First-principles data

[PBEsol] SrRu2Ge2 (strontium ruthenium germanide) (space group Fddd), (0 0 1) slab, 9.7 Å film: calculated bandgap energy = 0.0 eV
[HSE06] AuTa4C2As (space group P-6m2), Si-for-As substitution (Si(As)), 1 in 4: substitution energy = 0.4 eV
[BEEF-vdW] ordered LaNiGe0.5Si0.5 (space group P-6m2): DOS near E_F (about ±0.2 eV) = 0.945 states/eV per atom
[HSE03] Te2As2Se (space group R-3m), 2D form, 3 layers: calculated bandgap energy = 0.9 eV; vs measured: bulk Te2As2Se (amorphous): optical gap 0.83 eV (298 K, photon energy where absorption coefficient is about 8 cm-1, optical transmission)
[PBEsol] LaB2C6 (space group P6/mmm): second-order elastic constant C33 = 195.6 GPa, second-order elastic constant C44 = 12.78 GPa, maximum zone-centre phonon frequency ω_max of the modelled cell = 1332 cm-1, Poisson's ratio (Hill) = 0.288
[HSE06] V-Ni-Al compound VNi2Al (space group P4/mmm): DOS near E_F (about ±0.2 eV) = 0.597 states/eV per atom, mean carrier speed at the Fermi energy = 4.579 10⁵ m/s
[HSEsol] Sr2Pd2Au2As2BiSb (space group Imma): DOS near E_F (about ±0.4 eV) = 0.330 states/eV per atom, enthalpy of mixing ΔH_mix from the P4/nmm end members SrPdAuAsSb and SrPdAuAsBi = -4.331 meV/atom
[OFR2] Au-Cu-Zn compound AuCu2Zn (space group I-4m2), (1 0 0) slab, 9.4 Å film (remark: doubtful: it includes the strain energy of another functional's geometry): surface energy σ = 1.4 J/m^2